Calculated properties

## NbGeO4 (#82)
HSE06 results
remark: without LO-TO splitting
ω_max(Γ): 641 cm-1

## Ga4SeS3 (#65)
PET-OMAD-S (machine-learned potential) results
remark: without LO-TO splitting
ω_max(Γ): 213 cm-1

## C12H6Se6 (C2/c), at 6 GPa
r²SCAN+D3(BJ) results
remark: without LO-TO splitting
ω_max(Γ): 3262 cm-1

## CaGa2Te4 (#66)
PET-OMat-S (machine-learned potential) results
remark: without LO-TO splitting
ω_max(Γ): 227 cm-1

## CdMg3Se2Te2 (#160)
MACE-MPA-0 (machine-learned potential) results
remark: without LO-TO splitting
ω_max(Γ): 287 cm-1

## PbSn4O9 (#5)
MACE-MPA-0 (machine-learned potential) results
remark: without LO-TO splitting
ω_max(Γ): 739 cm-1

## AuSb2 (#225), on the lattice of AuAl2
PBEsol results
remark: without LO-TO splitting
ω_max(Γ): 211 cm-1

## Cs2LiNF6 (Fm-3m)
HSE06 results
remark: without LO-TO splitting
ω_max(Γ): 459 cm-1

## SmRhP (I41md)
PET-OMat-S (machine-learned potential) results
remark: without LO-TO splitting
ω_max(Γ): 348 cm-1

## Sr2NiPd (#194)
MACE-MPA-0 (machine-learned potential) results
remark: without LO-TO splitting
ω_max(Γ): 183 cm-1

## Sr2CoPd3Zn4 (#115)
PET-OMat-S (machine-learned potential) results
remark: without LO-TO splitting
ω_max(Γ): 223 cm-1

## Ca2Ir2Al7Cd (#10)
PET-MAD-S 1.6 (machine-learned potential) results
remark: without LO-TO splitting
ω_max(Γ): 464 cm-1